Calculations on a (100)-oriented SnAg2Y2 surface [P4/mbm, #127] (3.8 Å thick) with HSE yield a density of states within about 0.2 eV of the Fermi energy of 0.560 states/eV per atom.
With LAK, we obtain for a (0001)-oriented Bi2Mg3 surface [R-3c, #167] (17.2 Å thick) an ionization potential of 5.02 eV.
Calculations on In at the Sc position (next to 3 Sb, 2 Sc and 3 Te) in Sc10Sb3Te3 [P-62m, #189] (substitution level 1/20) with r2SCAN+SOC (remark: doubtful: it includes the strain energy of another functional's geometry) yield a ΔE_sub of 1.64 eV.
With GGA-PBEsol, we obtain for GaAlPSb [P2/m] a volume per atom of 24.7 Å³ per atom.
Calculations on a (010)-oriented Al2GaAs3 surface [Pmn21, #31] (12.1 Å thick) with MS2 (remark: doubtful: it includes the strain energy of another functional's geometry) yield a surface energy σ of 0.88 J m⁻².
With HSE, we obtain for a (010)-oriented Cu5RuTi6 surface [Cmm2, #35] (19.6 Å thick) a density of states within about 0.2 eV of the Fermi energy of 0.544 states/eV per atom.
Calculations on Sb substituting for Ag in hcp Ag [P63/mmc] (5.56% Sb) with HSE yield a density of states within about 0.4 eV of the Fermi energy of 0.256 states/eV per atom.
With SevenNet-l3i5 (machine-learned potential), we obtain for Al2SiGeO6 [P31m] an E_form of -2.47 eV per atom.